When a Zn atom (bonded to 4 O at 1.96 to 2.04 Å) (the lower in coupling of 2 such) in amorphous In-Zn-O with In:Zn = 1:5 (defect-free, quenched sample 6) is calculated with r2SCAN (remark: such values missed their lab check; a learned potential made the glass; the sign means little, as η is near 1), the ⁶⁷Zn quadrupole coupling constant (C_Q) is 14.7 MHz and the EFG asymmetry parameter η is 0.90. We ran transition-state theory with Eckart tunneling on ωB97M-V//ωB97X-D3(BJ) on the silylation reaction SiH2Cl2 + Rh(acac)(cod) → Hacac + Rh(SiHCl2)(cod) in the gas phase (Hacac: acetylacetone (enol), acac: acetylacetonate, cod: 1,5-cyclooctadiene) (remark: not checked against measurements) and found that its log₁₀ of the rate coefficient in cm³ molecule⁻¹ s⁻¹ at 100 °C in the high-pressure limit is -24.7, its log₁₀ of the rate coefficient in cm³ molecule⁻¹ s⁻¹ at 200 °C in the high-pressure limit is -22.6, its log₁₀ of the rate coefficient in cm³ molecule⁻¹ s⁻¹ at 300 °C in the high-pressure limit is -21.2 and its log₁₀ of the rate coefficient in cm³ molecule⁻¹ s⁻¹ at 400 °C in the high-pressure limit is -20.2. We ran HSE06 ΔSCF on r²SCAN+rVV10 geometries on a C atom (in a molecule with no bond to the surface; bonded to H, 2 C and Ru; one of 4 alike) of intact adsorbed tricarbonyl(1,3-cyclohexadiene)ruthenium on amorphous SiO2 with 4.1 OH per nm² (coverage 0.69 per nm²) (remark: not checked against measurements; one small patch, and a learned potential made the glass; the surface is metastable, as it has a lower form) and found that its core-level C 1s binding-energy shift (relative to C bonded to H, 2 C and Ru in gaseous Ru(chd)(CO)3, a mean over 4 such atoms) is -0.76 eV. When N on O's site next to Sn on Hf's site in monoclinic HfO2 (P21/c) (charge +2, spin 1/2, on the O site with 3 Hf at a mean 2.08 Å, about C1 symmetry, nucleus: O with 3 Hf at 2.05 to 2.11 Å, 2.71 Å from the atom with the most spin) is calculated with HSE06, the PAW-sphere p spin population of the atom is 0.023 electrons. We ran DD-r²SCAN on F on C's site in 3C-SiC (F-43m) (net spin 0 μB at charge +3 and 1 μB at charge +2) and found that its ΔQ (+3/+2) is 0.59 amu^½ Å and its max. atomic displacement, +3/+2 is 0.10 Å. When the band of the O-H stretch of OH bonded to two Al (2 modes per cell) at the reacting site before the step O-H* + (O)2HfCl2* → (O)3HfCl* + HCl (earlier: HfCl4 binds at O-H and loses Cl as HCl, then the grafted group loses Cl as HCl to another O-H) on α-Al2O3(0001) (hydroxylated, bridging OH: 15.3 nm⁻²) (1.4 nm² cell) is calculated with rev-vdW-DF2 (remark: such values missed their lab check in r2SCAN+rVV10), the harmonic freq. (intensity-weighted avg.) is 3658 cm⁻¹. We ran harmonic transition-state theory on rev-vdW-DF2 on the reaction Rh(MeCp)(chd)* + O* → Rh(cyclo[CH2CHCHCHCHCH])(MeCp)* + OH* on Rh(100) (chd: 1,3-cyclohexadiene) (remark: this method missed its lab check on barriers; an adsorbed state has a lower form, perhaps behind a barrier; a lower minimum lies just before the saddle) and found that its common logarithm of the rate constant of the forward reaction in s⁻¹ per site, at 200 °C and unit coverages is 13.0, its common logarithm of the rate constant of the forward reaction in s⁻¹ per site, at 300 °C and unit coverages is 13.1 and its common logarithm of the rate constant of the forward reaction in s⁻¹ per site, at 400 °C and unit coverages is 13.1. When a Ta atom occupying a Hf lattice site (TaHf) in HZO (Pc, #7) (polar orthorhombic phase, Hf and Zr in alternate (001) planes, charge 0, spin 1/2, about C1 symmetry, nucleus: O with 1 Hf at 2.12 Å, 2 Zr at 2.15 to 2.24 Å and 1 Ta at 2.23 Å, 2.23 Å from the atom with the most spin) is calculated with HSE06, the oxygen-17 hyperfine interaction tensor eigenvalue closest to zero is 2.94 MHz, the ¹⁷O principal hyperfine coupling constant (middle by magnitude) is 4.06 MHz, the principal component of A(¹⁷O) with the largest absolute value is -6.28 MHz and the core spin-polarisation contribution to A_iso(¹⁷O) is 1.47 MHz. When the Au-Bi pair (AuSi–BiSi) in silicon (in its lowest form at each charge) is calculated with DD-r²SCAN (remark: the spin is unsure), the lowest of the three principal elastic dipole components, charge +1, Fermi level pinned to the VBM (positive = lattice dilation) is 4.3 eV, the intermediate principal value of the elastic dipole tensor (positive = expansive) for charge state +1, Fermi level at the VBM is 12.5 eV and the highest elastic dipole principal value for the defect with charge +1, Fermi level at the top of the valence band (expansion positive) is 18.0 eV. When Si in an interstitial position (Si(i)) in cubic Mg3CdTe4 (P-43m, #215) (an ordered alloy) is calculated with DD-RSH-CAM (remark: a lower state may be missing; the guest may have taken a host atom's site; a further charge may be stable; this method missed its lab check), the maximum stable charge state is 4 e. When an O atom (bonded to 3 Ga at 1.84 to 2.20 Å) in glassy Ga2O3 (defect-free, quenched sample 5) is calculated with HSE06 on r²SCAN geometries (remark: such values missed their lab check; a learned potential made the glass), the C_Q (e²qQ/h) of ¹⁷O is 4.77 MHz. When the band of the bend of CH bonded to two C and Mo (mixed with the bend of CH bonded to two C and two Mo; C-C stretch of CH bonded to two C and Mo; the 4th highest in wavenumber of 6 such; one mode per cell) at the reacting site after the step aniline → NHPh* + H* (aniline dissociates at a bond to H) on clean Mo(110) (1.1 nm² cell) is calculated with r²SCAN+rVV10 (remark: the product may have lower forms), the fraction of the band's vibrational character from the assigned motion is 41 %. We ran harmonic transition-state theory on r²SCAN+rVV10//rev-vdW-DF2 on the reaction Ru(Cp)* + H* → Ru* + CpH* on Ru(10-15) (remark: the same calculation in rev-vdW-DF2 missed its lab check on barriers; an adsorbate's ring lies on the surface, and has nearly left its metal; the saddle is only one stage's, and another may be higher; the barrier may be far too high, as the path may not begin at the reactant's lowest pose; DFT didn't follow the whole path) and found that its common logarithm of the rate constant of the forward reaction in s⁻¹ per site, at 200 °C and unit coverages is -5.2, its common logarithm of the rate constant of the forward reaction in s⁻¹ per site, at 300 °C and unit coverages is -2.0 and its common logarithm of the rate constant of the forward reaction in s⁻¹ per site, at 400 °C and unit coverages is 0.2. When the Al-C pair (AlZr–CO) in monoclinic zirconium dioxide (charge +2, at a 3-fold site of O, C1 symmetry, local vibrational mode: the 2nd highest of 2, mainly a stretch of O-C) is calculated with HSE06 at r²SCAN's lattice (remark: its lab check passed, but had no case like this), the harmonic vibrational frequency is 1071 cm⁻¹. When Ni interstitial at the 90° Shockley partial dislocation in cubic germanium (Fd-3m, #227) (Burgers vector 1/6⟨112⟩, line along ⟨110⟩, glide plane (111), core structure: glide set, with the double-period reconstruction, one defect per 16.1 Å of line) is calculated with r2SCAN (remark: this method missed its lab check in Si), the binding energy to the dislocation (positive = attractive) at a Fermi level 0.02 eV above the VBM is 0.67 eV and the binding energy to the dislocation (positive = attractive) at a Fermi level 0.24 eV above the VBM is 0.67 eV. When a Ga atom (bonded to 4 O; 3.93 Å from the defect) at an O vacancy with one H 2.6 Å away (charge -1; as H on metal; the missing O was bonded to 2 In and 2 Zn; the metals nearest to the vacant site are In at 1.6 Å, In at 2.0 Å, Zn at 2.2 Å, Zn at 2.3 Å and Ga at 3.4 Å) in amorphous InGaZnO4 of low density (5.24 g/cm³) is calculated with r2SCAN (remark: such values missed their lab check; a learned potential made the glass; metals trap two of the electrons, and in HSE06 such forms are almost never as stable as charge +1), the C_Q (e²qQ/h) of ⁷¹Ga is 12.4 MHz and the EFG asymmetry parameter η is 0.83. We ran r2SCAN on the (11-20) facet of hexagonal zirconium (P63/mmc, #194) (16.2 Å slab, relaxed in the 1×1 cell, cut between atomic planes 1.62 Å apart, for the Zr atom 1.50 Å below the outermost atom) (remark: r2SCAN probably overstates the clean faces' magnetism) and found that its outward displacement from the ideal bulk position is -0.04 Å, its in-plane displacement from the bulk position is 0.04 Å and its minimum Zr-Zr distance is 3.031 Å. When an O atom (bonded to 2 Ga and 1 Zn; to 1 In, 2 Ga and 1 Zn without the defect; 3.66 Å from the defect) at an O vacancy holding one H (charge -1; as H on metal; the missing O was bonded to 2 In, 1 Ga and 1 Zn; nearest metals Ga at 2.1 Å, In at 2.2 Å, Zn at 2.2 Å, In at 2.4 Å and Zn at 3.2 Å) in amorphous In-Ga-Zn oxide (In:Ga:Zn = 1:3:2) is calculated with r2SCAN (remark: such values missed their lab check; a learned potential made the glass; it may ionize in a larger cell; metals trap two of the electrons, and in HSE06 such forms are almost never as stable as charge +1), the C_Q (e²qQ/h) of ¹⁷O is 4.39 MHz and the EFG asymmetry parameter η is 0.74. We ran RPBE on r²SCAN geometries on Si diffusion by exchange with a vacancy in cubic purple gold (Fm-3m, #225) (on Al's site, paired with a vacancy of Al) (remark: not checked against measurements; activation energies built on it missed their lab check) and found that its Em (3D) is 1.05 eV and its highest saddle-point energy for solute jumps, relative to the most stable solute–vacancy pair is 1.05 eV. When layered hexagonal (held flat) AlN with Mg on 16.7% of the cation sites and Ti on 16.7% of the cation sites (clamped to the wurtzite phase's (0001) plane at +1% biaxial strain, one quasi-random Al32Mg8Ti8N48 cell) is calculated with r²SCAN+rVV10, the effective coordination number of N is 3.9 and the average bond distance of N to its bonded neighbors is 1.895 Å. We ran LAK on r²SCAN geometries on an In atom (neighbours O at 2.11, 2.14 and 2.19 Å; H at 1.91 Å; nearest metal Zn at 3.06 Å; 1.91 Å from the defect) with the most spin in its sphere at an O vacancy with one H 3.6 Å away (charge 0; as H on metal; the missing O was bonded to 3 In; the metals nearest to the vacant site are In at 2.0 Å, In at 2.0 Å, In at 2.7 Å, In at 3.4 Å and In at 3.5 Å) in amorphous In-Zn-O with In:Zn = 2:1 (remark: a learned potential made the glass; it may ionize in a larger cell; this form is never the stable one in HSE06) and found that its s-channel spin population in the atom's projector augmented-wave sphere is 0.088 electrons, its atomic p spin population (PAW sphere) is 0.094 electrons and its d spin density integrated over the atom's PAW sphere is 0.000 electrons. We ran BEEF-vdW on rev-vdW-DF2 geometries on an ordered monolayer of the alcohol C10H5F17O (R-OH → RO* + H*, R = 1H,1H,2H,2H-perfluorodecyl, H* on a surface anion) on bare rutile GeO2(110) (remark: not checked against measurements; sensitive to the slab's thickness; a small difference, which magnifies errors) and found that its energy change per molecule added on taking the packing density from 2.24 to 2.80 per nm² (negative if energy is released) is -2.3 eV. We ran r2SCAN on cubic zirconium mononitride (Fm-3m, #225) (in biaxial tension in (100), equal strains in the plane, free along its normal) (remark: past the first instability in r2SCAN) and found that its effective elastic constant of the slowest sound wave at a biaxial strain of 10% is 47.2 GPa and its effective elastic constant of the slowest sound wave at a biaxial strain of 12% is 20.2 GPa. We ran ωB97M-V/SMD//B3LYP-D4 on the intermediate in the aqueous cleavage of the Si-O bond of Si(OH)3-OSi(OH)2F (a cluster model of SiO2) by water (helped by H3PO4) (3 further explicit waters, etchant at 1 mol/L, associative path; at this point: adduct) and found that its Wiberg bond order between the central Si and the leaving O is 0.66, its intrinsic atomic orbital (IAO) charge on the Si center is 1.90 e and its IAO partial charge of the leaving oxygen atom is -1.02 e.